Ni0.733Ru0.267Al [Pm-3m], statistically disordered mixed crystal by r2SCAN meta-GGA -> mean Ni–Al NN distance 2.50 Å, mean Ru–Al NN distance 2.53 Å
HfRh4Al3 [R-3m], (10-11)-oriented surface, top layer Rh, then Al by r2SCAN meta-GGA -> E_vac − E_F 4.23 eV
MnPd0.75Ni0.25 [P4/mmm], statistically disordered mixed crystal by r2SCAN meta-GGA -> ΔH_mix 32.1 meV/atom, ΔH_mix/[x(1 − x)] 0.342 eV per shared site, net magnetic spin moment μ_spin 0.00 μB/atom, density ρ 8.83 g/cc, relative volume deviation from Vegard's law -0.8 %
MgZnSe2 [R3m], Mg vacancy by r2SCAN+rVV10 with HSE06 band edges -> E(-1/-2) - E_VBM 1.61 eV, E_CBM - E(-1/-2) 1.16 eV
Bi2InS4 [Pbam], (010)-oriented surface, top layer S, then Bi by r2SCAN meta-GGA -> E_vac − E_F 3.71 eV
GdO2 [C2/m], (11-1)-oriented surface, top layer O, then O and Gd by r2SCAN meta-GGA -> energy of filled surface states above the top of the valence band 0.29 eV, direction-averaged surface stress (tensile positive) 2.1 N/m
Y3Ga5 [Pnma], (100)-oriented surface, top layer Ga, then Y by r2SCAN meta-GGA -> perpendicular relaxation of the outermost gallium atoms away from the slab's central plane -0.53 Å
Ca2FeO3Cl [P4/nmm], (102)-oriented surface, top layer O, then Fe, Ca, O and O, from the bulk band edges by r2SCAN+U -> conduction band minimum below the vacuum level 2.01 eV
YScO2Se [P21/m], Zr on Sc's site by DD-RSH-CAM (remark: further charges may be stable) -> E(+1/0) - E_VBM 3.39 eV, donor ionization energy (+1/0) 0.44 eV
rubidium lithium molybdate (RbLiMoO4) [Cc], lithium vacancy (V_{Li}) by r2SCAN with HSE06 band edges -> acceptor ionization energy (0/-1) 1.71 eV, E_CBM - E(0/-1) 4.43 eV
indium vanadate (InVO4) [Cmcm], indium vacancy diffusion, ion charge: 3, path: the easiest by r2SCAN on a learned potential's paths -> activation barrier for hopping 1.94 eV
scandium(III) sulfide (Sc2S3) [Fddd], sulfur self-interstitial (S_{i}), in the growth that favours it most by r2SCAN with HSE06 band edges (remark: further charges may be stable) -> defect formation energy with E_F halfway between the VBM and CBM 1.45 eV
SrSn(PO4)2 [C2/c], antisite tin on the strontium sublattice (Sn_{Sr}) by r2SCAN with HSE06 band edges (remark: further charges may be stable) -> E(+2/+1) - E_VBM 1.45 eV, E_CBM - E(+2/+1) 4.38 eV, E(+1/0) - E_VBM 1.50 eV, donor ionization energy (+1/0) 4.32 eV
Li15Pd4 [I-43d], dilute Mn impurity by r2SCAN meta-GGA (remark: it replaces Li; with a chemical potential of -0.05 eV for the replaced atom) -> dissolution energy from the elemental solute 0.14 eV
shcherbinaite (vanadium pentoxide), fluorine-on-oxygen substitution (F_{O}), site 4e at 0.25 0.1 0.49 by r2SCAN+rVV10 with HSE06 band edges -> zero-phonon energy for hole capture at a centre of charge 0 2.41 eV, Franck-Condon shift d_FC for capture of a hole by a center of charge 0 0.31 eV, average phonon energy ⟨ħω⟩ for hole trapping at a defect of charge 0 89 meV, lower-bound estimate of the Huang–Rhys parameter S for hole trapping in charge state 0 3.4, classical energy barrier for hole capture by multiphonon emission at charge 0 3.60 eV, peak emission energy E_em for hole capture at charge 0 (if radiative) 2.10 eV
high-temperature clinoenstatite (magnesium metasilicate), lithium-on-magnesium substitution (Li_{Mg}), site 4e at 0 0.74 0.25 by r2SCAN with HSE06 band edges (remark: further charges may be stable) -> ZPL position for electron capture by a center of charge 0 4.60 eV, Franck–Condon shift for electron capture at charge 0 1.43 eV, average phonon energy for electron capture in charge state 0 83 meV, lower limit of the Huang-Rhys parameter for electron capture at q = 0 17.1, classical barrier for nonradiative electron capture in the 0 charge state 1.77 eV, E_em (radiative e⁻ capture, initial charge 0) 3.18 eV